First-principles data

r²SCAN molecular dynamics run on F-Si(100)(2×1) with one Si-F bond on each dimer atom, one impact of a neutral 50 eV Ar atom, 0° incidence, aimed 0.1 Å from the midpoint of the widest opening between the uppermost atoms, line of flight 1.89 Å from a Si atom lying 1.2 Å beneath the top and 0.15 Å from another Si atom lying 2.5 Å beneath the top, T_slab = 0 K, depths below the topmost host atom (negative above) (remark: one trajectory, not a mean) finished: change in potential energy ΔU at t = 26.2 fs = 8.73 eV, change in potential energy ΔU at t = 31.1 fs = 21.04 eV, change in potential energy ΔU at t = 32.3 fs = 24.22 eV, change in potential energy ΔU at t = 84.7 fs = 17.80 eV, change in potential energy ΔU at t = 209.9 fs = 14.82 eV, change in potential energy ΔU at t = 377.9 fs = 14.05 eV